PrMgPdZn3 (space group R3m) was studied in PBEsol, where its PBEsol orientation-averaged coefficient of linear thermal expansion α at room temperature in the full quasiharmonic approximation equals 19.8 ppm/°C, its proportion of the expansion from γ > 0 modes offset by γ < 0 modes at room temperature in PBEsol equals 0.0 % and its mismatch in average coefficient of linear thermal expansion (CLTE) at room temperature against a reference of 21 × 10⁻⁶/K (PBEsol) equals 3.2 ppm/°C. CaRu2Ge2 (space group I4/mmm) was studied in r2SCAN, from the optical spectrum, where its plasma frequency ω$_{p}$ of the free electrons equals 2.99 eV. Zn$_{3}$Ru (space group P6$_{3}$/mmc) was studied in anisotropic Eliashberg theory in PBEsol, where its superconducting critical temperature T$_{c}$ (anisotropic Migdal–Eliashberg) equals 0.2 K. Pt$_{3}$K$_{4}$ (space group R$\bar{3}$m) was studied in r2SCAN+rVV10 (remark: without LO-TO splitting), where its maximum zone-center phonon frequency (no LO-TO splitting) equals 205 1/cm. Within r2SCAN+rVV10, from the Fermi surface, La$_{3}$Ge$_{3}$I$_{2}$ (space group C2/m) is found to have a direction-averaged plasma frequency of 1.75 eV. Within r2SCAN+rVV10, HgPd2Se3 (space group P-3m1) is found to have a flat-surface absorptance averaged over the solar spectrum of 43 %, a −ε$_{1}$/ε$_{2}$ at 633 nm of 0.00, a spectral reflectance at 633 nm of 57 %, a visible light transmittance of a film 10 nm thick of 19 %, a polarization-dependent reflectance difference (633 nm) of 2 points and an average interband ε$_{2}$ from 800 to 2500 nm of 31.3. AgCsO$_{2}$ (space group Cmcm) was studied in r2SCAN (remark: or more), where its maximum directional electron effective mass equals 50 m_0. Pt$_{2}$Ba$_{3}$Sb$_{2}$ (space group R$\bar{3}$m) was studied in r2SCAN+rVV10, where its net magnetization equals 0.00 Bohr magnetons per atom. Ga$_{3}$Li (space group I4/mmm) was studied in PBE, where its volume equals 16.9 Å³ per atom. Within r2SCAN+rVV10, Mg$_{2}$AsI (space group R$\bar{3}$m) is found to have a heat of formation of -0.88 eV/atom. Within HSE06, Tl$_{3}$PS$_{4}$ (thallium tetrathiophosphate) (space group I$\bar{4}$3m) is found to have a net magnetization of 0.00 Bohr magnetons per atom. Within r2SCAN, BiInBa (space group P3m1) is found to have a heat of formation of -0.77 eV/atom.